First-principles data

Crystal  System  Functional  Remark  Result
dehydrated amorphous SiO2 with 1.4 free OH groups per nm² and strained, exposed Si atoms  reaction Ru(tmm)(CO)3 → Ru(tmm)(CO)2* + CO (Ru(tmm)(CO)3 = tricarbonyl(trimethylenemethane)ruthenium) at a full inhibitor layer of (dimethylamino)trimethylsilane (bound by SiMe3(NMe2) → SiC3H9* + C2H6N*; 0.7 per nm²), 1.45 nm² periodic slab model  r²SCAN+rVV10  one patch of a glass that a learned potential made; the slab has a lower form  r‡(Ru–O) for the reacting atoms 2.71 Å; r‡(Ru–C) for the reacting atoms 2.69 Å
bare TiN(100)  reaction MoO2Cl2 → MoO2Cl* + Cl* at a full inhibitor layer of methanesulfonic acid (bound by MeSO3H → CH3SO3* + ½ H2; 5.6 per nm²), 1.78 nm² cell, gas at 10 Pa  transition-state theory on optB88-vdW//r²SCAN+rVV10  not checked against measurements; from a constrained structure, not a true saddle; its electronic state is in doubt; the final products' energy is unknown; with estimated vibrations  log10(r_net / s⁻¹) per site at 250 °C, competing reactions neglected -46.1; log10(r_net / s⁻¹) per site at 400 °C, competing reactions neglected -36.3; log10(r_net / s⁻¹) per site at 550 °C, competing reactions neglected -30.0
aminated m-HfO2(001) slab carrying bridge-bonded NH2 (3.8 nm⁻²) and bridge-bonded OH (3.8 nm⁻²)  tricarbonyl(trimethylenemethane)ruthenium adsorbed, in-plane cell area 1.06 nm², pressure of the gas 10 Pa  transition-state theory on r²SCAN+rVV10  not checked against measurements; a lower, reacted state exists; the slab has a lower form  log10 θeq of the intact molecule at 250 °C, neglecting reactions -7.6
a-Al2O3 with a surface OH coverage of 7.2 per nm²  reaction O-H* + MoO2Cl2 → O-MoO2Cl* + HCl at a full inhibitor layer of (dimethylamino)dimethyl(3,3,3-trifluoropropyl)silane (bound by SiMe2(C2H4CF3)(NMe2) + H* → SiC5H10F3* + C2H7N; 1.8 per nm²), in-plane cell area 1.11 nm², pressure of the gas 10 Pa  transition-state theory on rev-vdW-DF2//r²SCAN+rVV10  not checked against measurements; from a constrained structure, not a true saddle; one patch of a glass that a learned potential made; the slab has a lower form; with estimated vibrations  Arrhenius activation energy referenced to the adsorbed state at 400 °C 0.90 eV; base-10 logarithm of the unimolecular rate constant from the adsorbed state in s⁻¹ at 400 °C 3.8; log10 of the reaction probability per impingement at T = 400 °C -11.0